First-principles data

DyNiB12 [F-43m] by r2SCAN meta-GGA → heat of formation -0.1 eV atom⁻¹
Rb₃VO₄ [P2₁/m, #11] by r2SCAN meta-GGA → electron self-trapping energy 0.76 eV, energy of the self-trapped electron level below the conduction band edge 1.82 eV, energy level below the CBM of an electron self-trapped on V 1.82 eV